1. a free-standing (001) film of 8 cation layers cut from polar orthorhombic (Pca21) ZrO2, polar axis c, with 1 × (F⁻ added on the positive face and O replaced by F on the negative face) per 27 Å² cell: r2SCAN+rVV10 (remark: not checked against measurements; rough, as the bare film leaves this phase) E(modified film + released H2O) − E(bare film + consumed HF), per pair of charges added to the faces -2.115 eV